Simulation summary

## boron replacing a dangling-bond germanium atom back-bonded to three germanium atoms close to the Ge(001)–HfO2 interface, 0.6 Å into the Ge from interface 2, the lower (001) face of Ge against HfO2
HISS results
remark: one site in one model; not checked against measurements
passivation reaction energy (negative if exothermic) exchanging atoms with α-rhombohedral B and Ge (Fermi level at mid-gap of Ge): 1.43 eV